Calculated properties

Compound & System & Method & Remark & Result \\
\hline
SiO$_2$ (amorphous, dried, strained exposed Si, 1.4 free OH/nm²) & bis(ethylcyclopentadienyl)ruthenium adsorbed on a full inhibitor layer of butanethiol (bound by BuSH → C4H9S* + H*; 0.7 per nm²), 1.45 nm² supercell & HSE06-D3(BJ)//r2SCAN+rVV10 & not checked against measurements; one patch of a glass that a learned potential made; the slab has a lower form & molecular adsorption energy (negative if bound) -0.99 eV \\
bare (110) face of tungsten & MoF6 adsorbed on a full inhibitor layer of aniline (bound by aniline → C6H6N* + ½ H2; 2.7 per nm²), 1.48 nm² supercell & rev-vdW-DF2//r2SCAN+rVV10 & not checked against measurements & molecular adsorption energy (negative if bound) -1.82 eV \\
clean CoSi$_2$(111) terminated by a Si-Co-Si trilayer & tricarbonyl(trimethylenemethane)ruthenium adsorbed on a full inhibitor layer of (dimethylamino)trimethylsilane (bound by SiMe3(NMe2) → SiC5H14N* + H*; 2.7 per nm²), less one molecule per cell,, 1.10 nm² supercell, gas pressure 10 Pa & transition-state theory on optB88-vdW//r2SCAN+rVV10 & not checked against measurements; with estimated vibrations & log10 of the equilibrium fractional coverage by the intact molecule, ignoring reactions (250 °C) -5.1 \\
bare (111) face of copper & reaction [C5H7O2]* + HfCp(OMe)3 → OMe* + [C5H7O2]Hf(C5H5)(OMe)2* (HfCp(OMe)3 = (cyclopentadienyl)trimethoxohafnium) at a full inhibitor layer of acetylacetone (enol) (bound by Hacac → C5H7O2* + ½ H2; 2.7 per nm²), 1.48 nm² supercell & r2SCAN+rVV10 & not checked against measurements; a higher saddle may lie on the way; an unconfirmed saddle & transition-state energy (relative to the separated reactants) 0.27 eV; activation barrier (from the adsorbed state) 0.91 eV \\
hydroxylated hexagonal La2O3(0001), with 10.0 OH per nm² & reaction Ru(tmm)(CO)3 → RuC7H6O3* (in which the surface's O-H bond parts; Ru(tmm)(CO)3 = tricarbonyl(trimethylenemethane)ruthenium) at a full inhibitor layer of aniline (bound by aniline + OH* → C6H6N* + H2O; 3.3 per nm²), less one molecule per cell,, 1.20 nm² cell, gas at 10 Pa & transition-state theory on HSE06-D3(BJ)//r2SCAN+rVV10 & not checked against measurements; the slab has a lower form; the surface has many forms, and lower ones may exist; with estimated vibrations & Arrhenius activation energy of the reaction from the adsorbed state (250 °C) 1.01 eV; log10 of the rate constant of the reaction from the adsorbed state in s⁻¹ (250 °C) 2.7; log10 of the forward rate per site in s⁻¹, ignoring the reverse reaction (250 °C) -3.4 \\
wurtzite-phase ZnO(0001) hydroxylated to a coverage of 5.6 bridge-bonded OH per nm² & bis(ethylcyclopentadienyl)ruthenium adsorbed on a full inhibitor layer of butanethiol (bound by BuSH + OH* → C4H9S* + H2O; 5.5 per nm²), less one molecule per cell,, 1.44 nm² supercell & rev-vdW-DF2//r2SCAN+rVV10 & not checked against measurements; the polar slab has an unscreened field & molecular adsorption energy (negative if bound) -0.51 eV \\
amorphous WO$_3$ with 4.1 × 10¹⁴ OH/cm² (model of W native oxide) & reaction C6H11* + H2O → C6H12O + H* at a full inhibitor layer of 3-hexyne (bound by hexyne + H* → C6H11*; 2.7 per nm²), 1.46 nm² supercell & r2SCAN+rVV10 & this method missed its lab check on layers' densities and losses; one patch of a glass that a learned potential made & reaction energy (from the separated reactants to the adsorbed products) -0.04 eV; reaction energy (from the separated reactants to the separated products) 0.35 eV; desorption energy of the gaseous product 0.39 eV \\
bare (0001) face of ruthenium & reaction HfCl4 → HfCl3* + Cl* at a full inhibitor layer of acetone (bound by acetone → C3H5O* + ½ H2; 4.4 per nm²), less one molecule per cell,, 1.57 nm² supercell, gas pressure 10 Pa & transition-state theory on r2SCAN+rVV10 & not checked against measurements; from a constrained structure, not a true saddle; the inhibitors move aside, over an unknown barrier; with estimated vibrations & log10 of the reverse rate constant in s⁻¹ (250 °C) 10.7; log10 of the forward rate per site in s⁻¹, ignoring the reverse reaction (250 °C) 4.1 \\
amorphous HfO2 with 6.7 OH per nm² & reaction O-H* + Hf(NO3)4 → O-Hf(NO3)3* + HNO3 at a full inhibitor layer of (dimethylamino)trimethylsilane (bound by SiMe3(NMe2) + H* → SiC3H9* + C2H7N; 2.5 per nm²), less one molecule per cell,, 1.19 nm² cell, gas at 10 Pa & transition-state theory on r2SCAN+rVV10 & not checked against measurements; from a constrained structure, not a true saddle; one patch of a glass that a learned potential made; the true top may be higher; with estimated vibrations & log10 of the net rate per site in s⁻¹, ignoring competing reactions (150 °C) -2.8; log10 of the net rate per site in s⁻¹, ignoring competing reactions (250 °C) 0.4; log10 of the net rate per site in s⁻¹, ignoring competing reactions (350 °C) 2.4 \\
bare (111) face of rhodium & reaction Ru(EtCp)2 → C14H17Ru* + H* (by C-H scission; Ru(EtCp)2 = bis(ethylcyclopentadienyl)ruthenium) at a full inhibitor layer of (dimethylamino)trimethylsilane (bound by SiMe3(NMe2) → SiC5H14N* + ½ H2; 2.0 per nm²), 0.99 nm² supercell & r2SCAN+rVV10 & r2SCAN+rVV10's magnetism here may be an artefact & reacting C-H distance at the transition state 1.49 Å; reacting H-Rh distance at the transition state 1.63 Å; reacting C-Rh distance at the transition state 2.25 Å \\
Si$_{0.5}$Ge$_{0.5}$(100)-(2×1) with the dangling bond of each dimer atom saturated by one H & reaction Ge-H* + SiH3Cl → Ge-Cl* + SiH4, 1.22 nm² supercell & ωB97M-V//r2SCAN+rVV10 & r2SCAN+rVV10 missed its lab check on barriers; one random arrangement of the alloy & activation barrier (from the adsorbed state) 1.72 eV; transition-state energy (relative to the separated reactants) 1.37 eV \\
adsorbate-free TiN(100) versus a-Si$_3$N$_4$ with coverages of 4.3 NH$_2$ nm⁻² and 4.3 NH nm⁻² & initial uptake of (cyclopentadienyl)tris(dimethylamido)zirconium with no inhibitor, gas-phase precursor at a pressure of 10 Pa & transition-state theory on rev-vdW-DF2//r2SCAN+rVV10 (no better than guessing on published processes) & this method missed its lab check on sticking probabilities; first steps on ideal surfaces, not a film's selectivity; one patch of a glass that a learned potential made; the limits are for a further step that takes 1 s or no time; the slab has a lower form; this approach missed its lab check on selectivity; uptake on TiN(100) may be too high & lower limit of log10 of the uptake rate on TiN(100) over that on Si3N4 (350 °C) 1.3; upper limit of log10 of the uptake rate on TiN(100) over that on Si3N4 (350 °C) 2.3 \\
bare TiN(100) & RuO4 adsorbed on a full inhibitor layer of 2,2,6,6-tetramethyl-3,5-heptanedione (enol) (bound by Hthd → C11H19O2* + ½ H2; 1.7 per nm²), 1.78 nm² cell & r2SCAN+rVV10 & not checked against measurements; its electronic state is in doubt & molecular adsorption energy (negative if bound) -6.86 eV \\
amorphous MoO3 with 4.1 OH per nm² (a model of molybdenum's native oxide) & MoO2Cl2 adsorbed on a full inhibitor layer of bis(dimethylamino)dimethylsilane (bound by SiMe2(NMe2)2 + H* → SiC4H12N* + C2H7N; 2.0 per nm²), less one molecule per cell,, 1.46 nm² cell & transition-state theory on optB88-vdW//r2SCAN+rVV10 & not checked against measurements; one patch of a glass that a learned potential made; with estimated vibrations & Arrhenius activation energy of molecular desorption (400 °C) 0.70 eV; log10 of the rate constant of molecular desorption in s⁻¹ (250 °C) 9.7; log10 of the rate constant of molecular desorption in s⁻¹ (400 °C) 11.2; log10 of the rate constant of molecular desorption in s⁻¹ (550 °C) 12.1 \\
wurtzite CoO(0001) with 5.7 bridging OH per nm² (a model of native cobalt oxide) & reaction [C2H3O2]* + MoCl5 → Cl* + [C2H3O2]MoCl4* at a full inhibitor layer of acetic acid (bound by AcOH + OH* → C2H3O2* + H2O; 5.7 per nm²), 1.40 nm² supercell & r2SCAN+rVV10 & not checked against measurements; from a constrained structure, not a true saddle; its electronic state is in doubt; the top may be a constrained point on the way into the layer & transition-state energy (relative to the separated reactants) 0.11 eV \\
hydroxylated rutile SnO2(110), with 4.7 terminal OH and 4.7 bridging OH per nm² & reaction O-H* + RuO4 → O-RuO3(OH)*, 1.29 nm² cell & optB88-vdW//r2SCAN+rVV10 & r2SCAN+rVV10 missed its lab check on barriers; sensitive to the slab's thickness & activation barrier (from the adsorbed state) 1.07 eV; transition-state energy (relative to the separated reactants) 0.58 eV \\